First-principles data

Be2SSe [I-42d] by PET-OMAD-S (machine-learned potential) → shear modulus (Hill average) 56.87 GPa, Young's modulus (Hill average) 139.1 GPa, elastic constant C11 137.6 GPa, elastic constant C12 56.47 GPa, elastic constant C13 57.14 GPa, elastic constant C33 137.5 GPa
LuAuO2 [R-3m] by PBEsol → shear modulus (Hill average) 31.44 GPa, Young's modulus (Hill average) 87.42 GPa, elastic constant C11 182.9 GPa, elastic constant C12 68.36 GPa, elastic constant C13 110.0 GPa
VCuAs [P4/nmm] by PET-OMat-S (machine-learned potential) → shear modulus (Hill average) 42.58 GPa, Young's modulus (Hill average) 113.5 GPa, elastic constant C11 143.4 GPa, elastic constant C12 85.48 GPa, elastic constant C13 85.20 GPa, elastic constant C33 248.5 GPa
CoPdSi [F-43m] by PET-OMat-S (machine-learned potential) → shear modulus (Hill average) 56.85 GPa, Young's modulus (Hill average) 153.2 GPa, elastic constant C11 295.5 GPa, elastic constant C12 103.6 GPa, elastic constant C44 39.49 GPa, Poisson's ratio (Hill average) 0.348
Sr4PbS5 [I4/mmm] by PET-OMAD-S (machine-learned potential) → shear modulus (Hill average) 30.49 GPa, Young's modulus (Hill average) 76.52 GPa, elastic constant C11 91.08 GPa, elastic constant C12 46.43 GPa, elastic constant C13 18.14 GPa, elastic constant C33 120.5 GPa
Al3PAs2 [P63mc] by GFN1-xTB (tight binding) → shear modulus (Hill average) 31.04 GPa, Young's modulus (Hill average) 80.89 GPa, elastic constant C11 113.8 GPa, elastic constant C12 52.94 GPa, elastic constant C13 36.18 GPa, elastic constant C33 136.9 GPa
LaAu4Sn [P6/mmm] by PET-OMat-S (machine-learned potential) → shear modulus (Hill average) 12.97 GPa, Young's modulus (Hill average) 36.97 GPa, elastic constant C11 124.6 GPa, elastic constant C12 105.7 GPa, elastic constant C13 54.69 GPa, elastic constant C33 95.34 GPa
HfNbP [P-62m] by PET-MAD-S 1.6 (machine-learned potential) → shear modulus (Hill average) 92.26 GPa, Young's modulus (Hill average) 233.9 GPa, elastic constant C11 291.1 GPa, elastic constant C12 126.5 GPa, elastic constant C13 103.1 GPa, elastic constant C33 266.6 GPa
MgPb2SnTe4 [P2/m] by PET-OMat-S (machine-learned potential) → shear modulus (Hill average) 21.48 GPa, Young's modulus (Hill average) 54.64 GPa, Poisson's ratio (Hill average) 0.272, longitudinal speed of sound in a polycrystal 3.177 km/s, transverse speed of sound in a polycrystal 1.778 km/s, elastic Debye temperature 184.4 K
CdZn5Se3Te3 [P3m1] by PBEsol → shear modulus (Hill average) 21.67 GPa, Young's modulus (Hill average) 57.22 GPa, elastic constant C11 81.54 GPa, elastic constant C12 39.89 GPa, elastic constant C13 32.67 GPa, elastic constant C33 105.8 GPa
In5P3Sb2 [I-4m2] by PBEsol → shear modulus (Hill average) 25.49 GPa, Young's modulus (Hill average) 66.26 GPa, elastic constant C11 94.95 GPa, elastic constant C12 28.22 GPa, elastic constant C13 43.57 GPa, elastic constant C33 75.57 GPa
La4AsTe3 [Cmmm] by PET-OMAD-S (machine-learned potential) → shear modulus (Hill average) 21.26 GPa, Young's modulus (Hill average) 56.98 GPa, Poisson's ratio (Hill average) 0.340, longitudinal speed of sound in a polycrystal 3.635 km/s, transverse speed of sound in a polycrystal 1.790 km/s, elastic Debye temperature 189.1 K